Calculated properties

1. ordered Sn0.25Ge0.25Si0.5Se2 (space group Imm2, #44): PBEsol density of states within about 0.4 eV of the Fermi energy 0.406 states/eV per atom
2. Ba2BiTaO6 (space group R-3): r2SCAN+rVV10 minimum optical phonon frequency ω_min at the Γ point (imaginary modes negative) 24.28 1/cm
3. ScInAl4N6 (space group Cm, #8): PBE0 computed E_gap 4.89 eV
4. BaAuInAs2 (space group P3m1), +3% uniaxial strain along [0001]: PBEsol unit-cell parameter a 4.430 Å, c lattice constant 8.130 Å, ρ 7.197 g/cm³, average nearest-neighbor distance 2.778 Å, minimum first-shell distance around As 2.558 Å, longest As–X distance (X = first-shell neighbor) 2.764 Å
5. MnVO3 (space group R-3, #148), at a pressure of 3 GPa: PBE volume per atom 10.1 Å³ per atom
6. beta-tin nitride (space group P6_3/m, #176), (0001) in-plane biaxial strain of -2%: PET-OMAD-S+D3(BJ) (machine-learned potential) strain-induced change in total energy 8.251 meV per atom, mean in-plane stress (negative in compression) -3.996 GPa
7. WZrS4, atomically thin sheet, uniaxially strained in-plane by +1%, normal to a shortest lattice vector: PBEsol WF 6.10 eV
8. NbMoS3Se (space group P3m1): rev-vdW-DF2 ρ 5.263 g/cm³, average nearest-neighbor distance 2.465 Å, unit-cell parameter a 3.280 Å, c lattice constant 12.33 Å, avg. NN distance at the Nb site (6 neighbors) 2.467 Å